LAK on r2SCAN geometries gives an O atom (bonded to 1 In, 1 Ga and 1 Zn; 3.76 Å from the defect) at an O vacancy (charge +2; the missing O was bonded to 3 In and 1 Ga; nearest metals Ga at 2.1 Å, In at 2.4 Å, In at 2.4 Å, In at 2.6 Å and In at 3.1 Å) in amorphous InGaZnO4 of low density (5.53 g/cm³) (remark: such values missed their lab check; a learned potential made the glass) a ¹⁷O quadrupolar coupling constant C_Q of 3.74 MHz.